Calculated properties

Formula  System  Functional  Remark  Electron affinity [eV]
GaInO2  atomically thin sheet  PBE0@PBE  doubtful  4.93
AgP2BiSe6  atomically thin sheet  revPBE+D3(BJ)  doubtful  4.18
Ge4NH4I  atomically thin sheet  HSE06@PBE  doubtful  3.09
GaAl2In3Se6  atomically thin sheet, isotropic in-plane strain of +0.75%  WC  doubtful  4.40
In2MgSe4  atomically thin sheet  WC  -  4.53
MoSe2  atomically thin sheet  r²SCAN+rVV10  -  4.02
WTe2  atomically thin sheet  DFT-PBEsol  -  3.55
Mo2S3Te  atomically thin sheet, isotropic in-plane strain of +1.5%  DFT-r2SCAN  -  4.32
PtSnSSe3  atomically thin sheet  DFT-PBEsol  doubtful  4.68
Sb2S3  sheet, +0.5% biaxial strain in its plane  PBEsol+D3  -  5.30
Zr2PtSe6  sheet  DFT-r2SCAN  -  4.81
Al2SeS  atomically thin sheet, isotropic in-plane strain of +0.75%  DFT-HSE06  -  3.76